First-principles data

| compound | symmetry | functional | wavelength (dip in reflectance) [nm] | reflectance (dip in reflectance) [%] |
|---|---|---|---|---|
| orthorhombic La2Pt2Ga | Cmmm, #65 | r²SCAN | 510 | 42 |